We ran DFT-r2SCAN on ZrIr2Zn (No. 225) and found that its atomic volume is 15.6 Å³/atom.
When LaCuSn (No. 194) is calculated with DFT-r2SCAN, the E_f is -0.67 eV/atom.
When the (010) surface of Cs2SnO2 (P21/c) is calculated with r2SCAN+rVV10, the ionization potential (IP) is 3.26 eV.
When the (001) face of cesium nitrite (No. 14) is calculated with r2SCAN+rVV10, the surface energy per unit area is 0.24 J/m².
We ran DFT-PBEsol on ThGeTe (I4/mmm) and found that its E_f is -1.02 eV/atom.
When Cs3Sc2Br9 (P63/mmc) is calculated with DD-r2SCANH with spin-orbit coupling, the difference between the lowest direct and fundamental band gaps (E_dir − Eg) in DD-r2SCANH is 0.00 eV.
When DyPtAs (No. 194) is calculated with DFT-r2SCAN, the E_f is -1.40 eV/atom.
When Co4SiP (Pmn21) is calculated with DFT-r2SCAN, the E_f is -0.34 eV/atom.
We ran rev-vdW-DF2 on Al2TeSe (P3m1) and found that its atomic volume is 28.1 Å³/atom.
We ran DFT-r2SCAN on the (001) face of Ba2Pd2In (No. 71) and found that its WF is 1.85 eV.
When TbNiGe (No. 62) is calculated with DFT-r2SCAN, the atomic volume is 17.7 Å³/atom.
We ran r2SCAN on boron-doped diamond (C) with [B] = 10^20 cm⁻³ grown at 1700 °C and found that its log10 of the free hole concentration p in cm⁻³ is 19.54, its acceptor binding energy is 0.244 eV, its log10 of the solubility limit in cm⁻³ is 20.28 and its thermodynamic supersaturation is -0.265 eV.